Computed values

## HfTi₃ (space group #44), -1.2% uniaxial strain along [100]
PBE results
calculated band gap: 0.0 eV

## Ru₂N (space group #141)
PBEsol results
formation energy: 0.4 eV atom⁻¹

## Cd₂SeTe (space group #156), +2.4% biaxial strain in the (0001) plane
bond-order (force field) results
strain energy per atom: 9.122 meV per atom
average of the two in-plane principal stresses (tension taken as positive): 1.911 GPa

## 1T-palladium ditelluride
LDA results
density of states within about 0.2 eV of the Fermi energy: 0.477 states/eV per atom
Fermi velocity averaged over the Fermi surface: 6.861 10⁵ m/s

## BaSrZr2O6 (space group Amm2), +1% uniaxial strain along [001], other dimensions held
LDA results
hole effective mass mh* harmonically averaged over directions: 1.320 m0

## YAlO₃ (yttrium monoaluminate) (space group #167), -1% biaxial strain in the (0001) plane
PBE results
lattice parameter a: 5.246 Å
lattice parameter c: 12.80 Å
mass per unit volume: 5.352 g/cm3
avg. NN distance rNN: 1.961 Å
shortest center-to-vertex distance in the Y coordination polyhedron: 2.233 Å
longest Y bond length in the first coordination shell: 2.233 Å
experiment: unstrained YAlO3 (Pnma): density = 5.37 g/cm³ (298 K, Ce-activated)

## KBa₃Ru₂O₉ (space group #194)
HSE06 results
magnetic moment: 0.3 μB/atom

## ScI2 (space group Fm-3m)
r2SCAN results
density of states within about 0.2 eV of the Fermi energy: 1.968 states/eV per atom
Fermi velocity averaged over the Fermi surface: 1.318 10⁵ m/s